DFT results

DFT (r2SCAN) predicts that Re on Hf's site in monoclinic HfO2 [P21/c] (net spin 1 μB at charge +2 and 2 μB at charge +1) (remark: such values missed their lab check) has a FWHM at 0 K of the luminescence from electron capture by a centre of charge +2 of 0.52 eV.
r2SCAN+rVV10 predicts that a shorted capacitor of tetragonal (P4mm) KNbO3 (001) between TiN(001) electrodes (17 cation planes thick, ending in NbO2, rock-salt TiN strained to fit the film, abrupt single-domain model, at the interface that the polarization points toward) (remark: not checked against measurements; the electrode is strained by up to 6.0%) has an areal number density of film O to electrode Ti contacts of 12.7 per nm², a minimum d(O–Ti) across the interface (film O, electrode Ti) of 2.06 angstrom, a mean interfacial bond length between film O and electrode Ti of 2.06 angstrom, an areal number density of film Nb to electrode N contacts of 6.3 per nm², a minimum d(Nb–N) across the interface (film Nb, electrode N) of 2.19 angstrom and a mean interfacial bond length between film Nb and electrode N of 2.19 angstrom.
B2GP-PLYP-D3(BJ)//ωB97X-D3(BJ) predicts that the gas-phase dissociative ionization e⁻ + SH(OEt) → SH⁺ + OEt + 2 e⁻ (remark: not checked against measurements; a structure keeps a stray imaginary mode) has a thermochemical threshold Eth(0 K) of 12.76 eV.
rev-vdW-DF2 gives Zn in place of one Al atom 4.1 Å below the Al/Co-terminated CoAl(110) surface a height of Zn relative to the top atomic plane of the clean surface of -4.12 angstrom, an off-centre displacement of the zinc atom of 0.00 angstrom, a nearest-neighbor Zn–Co distance of 2.46 angstrom, a nearest-neighbor Zn–Al distance of 2.83 angstrom, a Bader effective charge of Zn of 0.09 e and a maximum host-atom displacement Δr_max of 0.02 angstrom.
r2SCAN + harmonic transition-state theory gives V_O near the a-Al2O3/β-Ga2O3(-201) interface (5.0 Å into the amorphous Al2O3 from interface 1, total charge +1, reaction: H in the O vacancy → the vacancy + H on a nearby anion) (remark: one path at one site in one model; only H's modes are counted; no tunnelling; not checked against measurements) a reverse H/D kinetic isotope effect at 125 °C of 3.9 and a reverse H/D kinetic isotope effect at 400 °C of 2.4.
PBE0-D3(BJ)//ωB97X-D3(BJ) gives gaseous Hf(SH)3 (name: tris(sulfanyl)hafnium) (remark: not checked against measurements) a first vertical ionization energy of 7.33 eV, an adiabatic IE of 6.93 eV, a vertical first electron affinity of 1.04 eV, an AEA with rearrangement upon electron attachment of 3.43 eV and an anion vertical detachment energy (after anion rearrangement) of 4.42 eV.
ωB97M-V//ωB97X-D3(BJ) predicts that the gas-phase dissociative ionization e⁻ + Si(NEt2) → Si + NEt2⁺ (rearranged) + 2 e⁻ (remark: not checked against measurements) has a thermochemical threshold Eth(0 K) of 8.97 eV.
r2SCAN+rVV10 predicts that CF4 on an initially clean (110) surface of RuAl (coverage 1.00 per nm², intact) (remark: this method missed its lab check) has an adsorption energy (negative if bound) of -0.23 eV.